{"compound": "rhombohedral ordered PbS₀.₆Se₀.₂Te₀.₂", "space_group": "R3m", "method": "DFT-HSE06", "calculated band gap [eV]": 0.89}
{"compound": "hexagonal magnesium scandium tin oxide MgSc₂SnO₆", "space_group": "P-6m2", "method": "DFT-HSE06", "calculated band gap [eV]": 2.66}
{"compound": "monoclinic tin sulfide SnS₂", "space_group": "P2₁/c", "method": "r²SCANh", "calculated band gap [eV]": 3.04, "experiment": "SnS2 (CdI2 type, P-3m1): band gap 2.21 eV (indirect, optical absorption)"}
{"compound": "tetragonal nickel gallium phosphide Ni₅GaP", "space_group": "P4/mmm", "system": "+1.6% biaxial strain in the (100) plane", "method": "r²SCAN+rVV10", "calculated band gap [eV]": 0.00}
{"compound": "cubic intermetallic TiNi₄Au", "space_group": "F-43m", "system": "at 5 GPa", "method": "DFT-PBEsol", "calculated band gap [eV]": 0.00}
{"compound": "orthorhombic intermetallic TaCu₆Al₅", "space_group": "Cmmm", "system": "+2.4% biaxial strain in the (001) plane", "method": "DFT-HSE06", "calculated band gap [eV]": 0.00}
{"compound": "tetragonal strontium zirconium oxide Sr₄Zr₃O₁₀", "space_group": "I4/mmm", "method": "DFT-HSE06", "calculated band gap [eV]": 4.81}
{"compound": "orthorhombic CS₂", "space_group": "Cmce", "method": "DFT (LDA)", "remark": "doubtful: it relaxed to a cell whose proportions differ from the given one's by over 8%", "calculated band gap [eV]": 2.24}
{"compound": "triclinic Cd₂Hg₄S₃Se₃", "space_group": "P1", "method": "DFT-r2SCAN", "remark": "doubtful: the gap is so narrow that the bands may be crossed or inverted", "calculated band gap [eV]": 0.08}
{"compound": "tetragonal intermetallic Ga₂Mg₅Bi", "space_group": "I4/mmm", "system": "+1.6% biaxial strain in the (001) plane, other dimensions held", "method": "DFT-HSE06", "calculated band gap [eV]": 0.00}
{"compound": "orthorhombic GeS₄Zn₃", "space_group": "Pmm2", "method": "AM05", "calculated band gap [eV]": 1.08}
{"compound": "rhombohedral LiO₆OsSb₂", "space_group": "R3", "system": "on the lattice of LiOsBi2O6", "method": "AM05", "calculated band gap [eV]": 0.00}
{"compound": "monoclinic magnesium mercury oxide Mg₂HgO₃", "space_group": "P2/m", "method": "r²SCAN-L", "calculated band gap [eV]": 0.00}
{"compound": "tetragonal cadmium hafnium fluoride CdHfF₆", "space_group": "P4/mmm", "system": "P4/mmm order with 67% unlike pairs", "method": "MS2", "calculated band gap [eV]": 4.72}
{"compound": "2H-S₂Ta", "method": "GW (G0W0@PBE)", "calculated band gap [eV]": 0.00}
{"compound": "tetragonal titanium platinum germanide TiPtGe", "space_group": "P4/nmm", "method": "DFT-HSE06", "calculated band gap [eV]": 0.00}
{"compound": "tetragonal ordered Cd₀.₅Hg₀.₅SiP₂", "space_group": "I-4", "system": "on the lattice of MgHgSi2P4", "method": "HISS", "calculated band gap [eV]": 2.16}
{"compound": "CrB-type BMo", "system": "+1.6% uniaxial strain along [010], other dimensions held", "method": "DFT-HSE06", "calculated band gap [eV]": 0.00, "experiment": "unstrained BMo (β, Cmcm): band gap 0 eV (metallic, no gap)"}
{"compound": "nevskite (BiSe)", "system": "+0.75% uniaxial strain along [1-100]", "method": "r²SCAN+D3(BJ)", "calculated band gap [eV]": 0.00}
{"compound": "tetragonal iridium lead boride Ir₂PbB₂", "space_group": "I4/mmm", "method": "MN12-SX", "calculated band gap [eV]": 0.00}
{"compound": "orthorhombic ordered Rb₂Zr₀.₅Ti₀.₅As₂", "space_group": "I222", "system": "on the lattice of Rb4ZrTiSb4", "method": "DFT (LDA)", "calculated band gap [eV]": 0.50}
{"compound": "Al4CO4", "space_group": "Cmc21", "system": "+2% biaxial strain in the (001) plane", "method": "DFT-r2SCAN", "calculated band gap [eV]": 4.28}
{"compound": "Sc5Ge3", "space_group": "P63/mcm", "system": "+1.5% biaxial strain in the (0001) plane", "method": "DFT-r2SCAN", "calculated band gap [eV]": 0.00}
{"compound": "tetragonal OPRuY", "space_group": "P4/nmm", "system": "+1% biaxial strain in the (001) plane, other dimensions held", "method": "DFT-HSE06", "calculated band gap [eV]": 0.00}
{"compound": "Ta4Co3", "space_group": "P6/mmm", "method": "DFT-HSE06", "calculated band gap [eV]": 0.00}
{"compound": "tetragonal Ag₂MgSiTe₄", "space_group": "I-42m", "method": "DFT-HSE06", "calculated band gap [eV]": 1.43}
{"compound": "monoclinic ClSbSe", "space_group": "P2₁/m", "method": "HSE06+D3(BJ)", "calculated band gap [eV]": 1.39}
{"compound": "hexagonal CaCdOS", "space_group": "P6₃mc", "system": "+1% uniaxial strain along [0001]", "method": "DFT-r2SCAN", "calculated band gap [eV]": 2.17}
{"compound": "anti-ThCr2Si2-type BiGd₂O₂", "system": "-1% biaxial strain in the (001) plane", "method": "DFT-HSE06", "calculated band gap [eV]": 0.00}
{"compound": "trigonal MgS₄Se₂Zn₅", "space_group": "P3m1", "system": "at 3 GPa", "method": "GW (G0W0@HSE06)", "calculated band gap [eV]": 3.45}
{"compound": "tetragonal cadmium indium oxide CdIn₂O₄", "space_group": "P-42m", "method": "DFT-HSE06", "calculated band gap [eV]": 2.17}
{"compound": "tetragonal CO₂", "space_group": "P4₂/mnm", "method": "DFT (LDA)", "calculated band gap [eV]": 0.98}